First-principles data

compound, symmetry, system, functional, remark, result
rhombohedral La3P2, No. 166, "(11-20) surface plane, t_film = 8.3 Å", SCAN+rVV10, doubtful: it includes the strain energy of another functional's geometry, surface energy 1.1 J/m2
trigonal Co2Ge2NiPd, No. 156, "(11-20) surface plane, t_film = 8.0 Å", DFT-r2SCAN, -, total magnetic moment per atom 0.5 Bohr magnetons per atom
monoclinic Al2O7V2, No. 15, "(0 0 1) surface plane, t_film = 4.8 Å", r²SCAN+D3(BJ)-ATM, -, EA 4.6 eV
monoclinic Mg6PtRh, No. 12, "neutral Rh vacancy defect (VRh), 32-atom supercell", DFT-PBEsol, -, mean radial displacement of the defect's first coordination shell (positive outward) -0.045 Å; largest atomic shift in the host crystal 0.056 Å
Cd2MgZnSTe3, Cm, -, DFT-PBEsol, -, directionally averaged hole effective mass (harmonic mean) 0.244 m_0; mixing energy relative to Cd2Zn2STe3 and Cd2Mg2STe3 in the P3m1 structure 2.280 meV per atom
orthorhombic Ga6PSb5, No. 25, "Al substituting for Ga (AlGa) (site 3 of 4), 1 out of 24", DFT-PBEsol, -, substitution energy E_sub 0.0 eV
monoclinic C7Hf3Ta4, No. 8, "B substituting for C (BC) (site 6 of 7), 1 out of 21", DFT-HSE06, -, density of states within about 0.4 eV of the Fermi energy 0.201 states/eV per atom
Ta2Nb4As3P3, C2, "Ge substituting for P (next to 3 Nb and 3 Ta), 1 in 9", DFT-HSE06, -, calculated occupied-unoccupied gap 0.000 eV
orthorhombic ordered Cd0.5Hg0.5S, No. 26, "(0 1 0) surface plane, t_film = 14.3 Å", DFT-HSE06, -, surface energy 0.2 J/m2
tetragonal B2CuRh5Sc2, No. 127, "Ni substituting for Cu (NiCu), 1 out of 4", r²SCAN+rVV10, -, density of states within about 0.4 eV of the Fermi energy 0.507 states/eV per atom
orthorhombic B5N4P, No. 44, "C substituting for N (CN) (site 2 of 2), 1 out of 20", r²SCAN+D3(BJ), doubtful: it includes the strain energy of another functional's geometry, substitution energy E_sub 1.8 eV
trigonal molybdenum hemicarbide, No. 162, "B substituting for C (BC) (site 1 of 2), 1 out of 9", DFT-HSE06, -, density of states within about 0.4 eV of the Fermi energy 0.477 states/eV per atom
CuRu, -, "(11-20) thin film, ca. 8 Å thick, outermost ruthenium exchanged for cobalt", DFT (LDA), -, workfunction 4.5 eV
rhombohedral ClHNiO, No. 160, "(0 1 0) surface plane, t_film = 6.5 Å", DFT-r2SCAN, doubtful: the result may have an error that comes from the set-up or the analysis, largest single-site spin moment (m_max) 1.656 μ_B
triclinic Cu2Fe2Ni2Pd, No. 2, -, MACE-MPA-0 (machine-learned potential), -, V/N 12 A^3/atom
rhombohedral BiCa2O6Sb, No. 148, -, DFT (LDA), -, calculated largest Eg near the Fermi energy 2.534 eV; calculated occupied-unoccupied gap 2.534 eV
monoclinic CoGe2Ni7Si2, No. 6, "Ga substituting for Si (GaSi) (next to 10 Ni), 1 out of 4", DFT (LDA), doubtful: it includes the strain energy of another functional's geometry, substitution energy E_sub 0.6 eV
tetragonal Au5Cu4Mg, No. 123, "neutral Cu vacancy defect (VCu) (next to 8 Au and 6 Cu), 40-atom supercell", optB88-vdW, -, density of states within about 0.4 eV of the Fermi energy 0.292 states/eV per atom
orthorhombic silver(I) selenate, No. 70, -, TASK, -, calculated largest Eg near the Fermi energy 1.700 eV; calculated occupied-unoccupied gap 1.700 eV
tetragonal B2Nb3, No. 127, "Mn substituting for Nb (MnNb) (12-fold site), 8.33% Mn doping", DFT-HSE06, -, density of states within about 0.4 eV of the Fermi energy 0.259 states/eV per atom
monoclinic Ni5V, No. 12, -, DFT-PBEsol, -, density of states within about 0.2 eV of the Fermi energy 1.040 states/eV per atom; G_VRH 105.5 GPa; aggregate Young's modulus Y (VRH) 275.9 GPa; ν (Hill average) 0.308; aggregate compressional wave velocity VP 6.506 km s⁻¹; polycrystalline transverse sound velocity 3.427 km s⁻¹
trigonal Cd2MgS2Te, No. 156, -, DFT-PBEsol, -, lowest zone-centre optic mode frequency (negative when imaginary) 30.64 1/cm
orthorhombic Ga2InPd8, No. 71, "Ni substituting for Pd (NiPd) (next to 2 Ga, 2 In and 7 Pd), 1 out of 24", MACE-MPA-0 (machine-learned potential), -, substitution energy E_sub 0.7 eV
tetragonal CuIrO4, No. 109, "neutral Cu antisite on the Ir site (CuIr), 24-atom supercell", DFT (LDA), -, density of states within about 0.4 eV of the Fermi energy 0.705 states/eV per atom
trigonal NTaW, No. 156, "(11-20) surface plane, t_film = 4.6 Å", DFT-r2SCAN, -, surface energy 2.4 J/m2
rhombohedral N7Ti5Zr2, No. 166, "Pb substituting for Ti (PbTi) (site 3 of 3), 6.67% Pb doping", DFT-r2SCAN, -, density of states within about 0.4 eV of the Fermi energy 0.409 states/eV per atom
RhPtCu2, R3m, "(11-20) surface, 4.0 Å film", SOGGA, -, workfunction 4.7 eV
Mg3Ru3Ga2B, P31m, "In substituting for Ga, 1 in 6", PET-MAD-S 1.6 (machine-learned potential), -, substitution energy E_sub 0.9 eV
tetragonal Nb5Se4, No. 87, -, r²SCAN+D3(BJ)-ATM, -, density of states within about 0.4 eV of the Fermi energy 0.510 states/eV per atom
Hf2Cr3Mn, R-3m, -, r²SCAN-L, -, density of states within about 0.4 eV of the Fermi energy 0.816 states/eV per atom
orthorhombic Ni5Pd2Pt, No. 25, "neutral Pd antisite on the Ni site (PdNi) (site 5 of 5), pure-element reservoirs, 32-atom supercell", DFT-PBEsol, -, defect formation enthalpy ΔHf 0.3 eV
double perovskite Ca2O6OsSc, -, "(0 1 0) surface plane, t_film = 5.6 Å", HISS, not the ground state, EA 2.9 eV